DFT results

Calculations on tetragonal Ga2PN (space group P4/mmm) (+2.4% biaxial strain in the (001) plane) with OFR2 yield a density of states within about 0.2 eV of the Fermi level of 0.484 states/eV per atom, a mean Fermi velocity of 4.924 10⁵ m/s and a mean in-plane stress, positive in tension of 5.338 GPa.

Calculations on rhombohedral intermetallic CaPd2Sn (space group R-3m) (+1.5% uniaxial strain along [1-100]) with hybrid DFT (HSE06) (remark: without LO-TO splitting) yield a highest zone-center phonon frequency of 217 cm-1.